Boltzmann equation in r²SCAN run on Ca₃WO₆ (P2₁/c) finished: off-diagonal share of the lattice thermal conductivity at 300 K from r2SCAN Boltzmann transport = 22.97 %, ratio of maximum to minimum directional lattice thermal conductivity at 300 K from the Boltzmann transport equation with the r2SCAN functional = 1.10, minimum over directions of the lattice thermal conductivity κl at 300 K from r2SCAN Boltzmann transport = 2.62 W/(m K), mean relative phonon linewidth at 300 K (r2SCAN) = 3.9 %, average lattice thermal conductivity at 300 K (r2SCAN) = 2.75 W/(m K)
Boltzmann equation in r²SCAN+rVV10 run on Cu₂BeSiTe₄ (I4̄) finished: off-diagonal share of the lattice thermal conductivity at 300 K from r2SCAN Boltzmann transport = 0.41 %, ratio of maximum to minimum directional lattice thermal conductivity at 300 K from the Boltzmann transport equation with the r2SCAN functional = 1.04, minimum over directions of the lattice thermal conductivity κl at 300 K from r2SCAN Boltzmann transport = 12.21 W/(m K), r2SCAN+vdW average phonon linewidth-to-frequency ratio at 300 K = 0.8 %, direction-averaged lattice contribution to the thermal conductivity at 300 K from Boltzmann transport theory at the r2SCAN level = 12.50 W/(m K)
Boltzmann equation in r²SCAN run on Sr2CaWO6 (P21/c) finished: off-diagonal share of the lattice thermal conductivity at 300 K from r2SCAN Boltzmann transport = 15.03 %, ratio of maximum to minimum directional lattice thermal conductivity at 300 K from the Boltzmann transport equation with the r2SCAN functional = 1.19, lattice thermal conductivity along the least conductive direction at 300 K (r2SCAN) = 2.48 W/(m K), mean ratio of phonon line width to phonon frequency at 300 K (DFT-BTE, r2SCAN) = 3.35 %, direction-averaged lattice contribution to the thermal conductivity at 300 K from Boltzmann transport theory at the r2SCAN level = 2.69 W/(m K)
Boltzmann equation in r²SCAN run on Cu2GaBS4 (I-4) finished: off-diagonal share of the lattice thermal conductivity at 300 K from r2SCAN Boltzmann transport = 2.00 %, ratio of maximum to minimum directional lattice thermal conductivity at 300 K from the Boltzmann transport equation with the r2SCAN functional = 1.06, minimum over directions of the lattice thermal conductivity κl at 300 K from r2SCAN Boltzmann transport = 6.73 W/(m K), mean ratio of phonon line width to phonon frequency at 300 K (DFT-BTE, r2SCAN) = 1.90 %, average lattice thermal conductivity at 300 K (r2SCAN) = 6.9 W/(m K)